crystal	method	remark	ρ [g/cm³]	modulus of elasticity in tension [GPa]	average number of nearest neighbors per cation	average nearest-neighbor bond length [Å]	formation energy per atom (E_form) [eV atom⁻¹]
amorphous AlZrOx (Al:Zr = 63:37)	r²SCAN+rVV10	a learned potential made the glass	4.220	151.294	5.329	1.955	-3.392
amorphous BaSiAlMgOx (Ba:Si:Al:Mg = 31:30:26:13)	r²SCAN+rVV10	a learned potential made the glass	3.786	65.284	5.090	2.217	-3.169